First-principles data

Compound  Case  Functional  Remark  Result
nitrogen at the (20-21)[1-210] symmetric tilt grain boundary in hcp ruthenium  lowest-energy site, one solute atom per 0.72 nm²  r2SCAN meta-GGA  -  shortest N-Ru distance from the solute 2.03 Å; Bader partial charge of the N impurity atom -1.09 e; nitrogen solute atomic volume from Voronoi analysis 9.3 Å^3
N at the coincidence interface of Ru(0001) with two sheets of graphene  most stable site, one solute atom per 0.82 nm², matched at 13:16 surface cells, rotated by 13.9°, graphene strained by -1% and -1%  r2SCAN+rVV10  an idealized interface, with no sites tried inside the graphene  shortest N-Ru distance from the solute 1.86 Å; shortest N-C distance from the solute 2.32 Å; Bader partial charge of the N impurity atom -0.92 e; magnetic moment of the N solute (Hirshfeld) 0.00 μB; nitrogen solute atomic volume from Voronoi analysis 10.3 Å^3